{"formula": "InB2Al3P6", "sg": "Cm", "xc": "rSCAN", "harmonic average of the effective mass of holes over crystal directions [m_0]": 0.403}